Compound  Space group  System  Method  Result
Hg5SeTe4  R3m  -  MACE-MPA-0 (machine-learned potential)  VRH shear modulus G 14.18 GPa; E_VRH 37.78 GPa; elastic stiffness constant C11 61.11 GPa; elastic stiffness constant C12 28.08 GPa; elastic stiffness constant C13 23.31 GPa; elastic stiffness constant C33 65.90 GPa
ordered PbGe₀.₂₅Sn₀.₇₅  P2, no. 3  +2% uniaxial strain along [001], other dimensions held  LDA  density of electronic states g(E) within roughly 0.2 eV on either side of the Fermi level 0.129 states/eV per atom; strain energy per atom 2.460 meV atom⁻¹; uniaxial tensile stress (negative in compression) 1.178 GPa